First-principles data

Compound; Space group; Theory; ħω_p [eV]; Square root of the mean-square Fermi velocity [×10⁵ m/s]; ρλ [×10⁻¹⁶ Ω m²]; Plasma frequency along the direction where it is lowest [eV]; ωp,max [eV]; ρλ along the most favorable axis [×10⁻¹⁶ Ω m²]
monoclinic Y6P2TeSe3; C2/m; r²SCAN; 2.65; 4.74; 35.5; 1.90; 3.48; 22.0
orthorhombic VFe2Pd5; Pbam; r²SCAN; 3.79; 3.42; 15.4; 3.32; 4.33; 13.2